Calculated properties

compound, case, theory, remark, result
InGaZnO4 in a low-density amorphous state at 5.53 g/cm³, "O atom (neighbours Zn at 1.95 Å (which has 4 O), Zn at 1.96 Å (5 O), In at 2.21 Å (6 O), In at 2.28 Å (6 O)), pristine, quenched model 8, 1 eV broadening, energies calibrated against the measured ZnO peak", r²SCAN with a full core hole, not checked against measurements; a learned potential made the glass, "O K-edge XANES peak height (absolute cross section, peak 1 of 2) 0.97 Mb; X-ray absorption cross-section σ at the 2nd of 2 O K-edge peaks 0.74 Mb"
amorphous oxide with a metal composition of In:Ga:Zn = 1:4:1, "O atom (neighbours Ga at 1.83 Å (which has 4 O), Ga at 1.87 Å (5 O), Ga at 1.97 Å (6 O)), pristine, quenched model 2, 1 eV broadening, energies calibrated against the measured ZnO peak", r²SCAN with half a core hole, not checked against measurements; a learned potential made the glass, "O K-edge XANES peak height (absolute cross section, peak 1 of 3) 1.09 Mb; X-ray absorption cross-section σ at the 2nd of 3 O K-edge peaks 0.99 Mb; O K-edge absorption cross section at the 3rd of 3 peaks 0.47 Mb"
a-GaZnO (Ga:Zn = 1:5), "O atom (of a hydroxyl; neighbours Ga at 1.89 Å (which has 4 O), Zn at 1.96 Å (4 O); H at 0.988 Å; 0.99 Å from the defect) at interstitial H (charge +1; as a hydroxyl; nearest metals Ga at 2.3 Å, Zn at 2.6 Å, Ga at 2.7 Å, Zn at 2.9 Å and Zn at 3.1 Å), broadened by 1 eV, energy scale aligned to the experimental peak of ZnO", r²SCAN with a full core hole, not checked against measurements; a learned potential made the glass, O K-edge peak absorption cross section (single peak) 1.70 Mb
amorphous In-Ga-Zn oxide (In:Ga:Zn = 2:3:1), "O atom (neighbours Zn at 1.98 Å (which has 4 O), In at 2.11 Å (5 O), In at 2.11 Å (6 O)), defect-free, quenched sample 8, 1 eV broadening, energy scale calibrated to ZnO's measured peak", LAK with a full core hole on r²SCAN geometries, not checked against measurements; a learned potential made the glass, "O K-edge XANES peak height (absolute cross section, peak 1 of 4) 0.95 Mb; X-ray absorption cross-section σ at the 2nd of 4 O K-edge peaks 0.74 Mb; O K-edge absorption cross section at the 3rd of 4 peaks 0.67 Mb; peak absorption cross section σ_peak at the oxygen K edge (4th peak out of 4) 0.54 Mb"
a-InGaO (In:Ga = 1:2), "O atom (of a hydroxyl; neighbours Ga at 1.89 Å (which has 5 O), In at 2.22 Å (6 O); H at 0.995 Å; 0.99 Å from the defect) at interstitial H (charge +1; as a hydroxyl; nearest metals Ga at 2.4 Å, Ga at 2.5 Å, In at 2.6 Å, In at 2.9 Å and In at 3.1 Å), broadened by 1 eV, energy scale aligned to the experimental peak of ZnO", LAK with a full core hole on r²SCAN geometries, not checked against measurements; a learned potential made the glass, "O K-edge XANES peak height (absolute cross section, peak 1 of 2) 0.77 Mb; X-ray absorption cross-section σ at the 2nd of 2 O K-edge peaks 1.67 Mb"
amorphous Ga-Zn oxide (Ga:Zn = 1:1), "O atom (neighbours Ga at 1.85 Å (which has 3 O), Ga at 1.88 Å (4 O), Zn at 1.92 Å (3 O); 2.8 Å from the defect) at an O vacancy (charge 0; the missing O was bonded to 2 Ga and 2 Zn; nearest metals Zn at 1.7 Å, Ga at 1.8 Å, Ga at 1.8 Å, Zn at 2.6 Å and Zn at 3.1 Å), 1 eV broadening, energy scale calibrated to ZnO's measured peak", LAK with a full core hole on r²SCAN geometries, not checked against measurements; a learned potential made the glass, "O K-edge XANES peak height (absolute cross section, peak 1 of 3) 1.13 Mb; X-ray absorption cross-section σ at the 2nd of 3 O K-edge peaks 0.80 Mb; O K-edge absorption cross section at the 3rd of 3 peaks 0.46 Mb"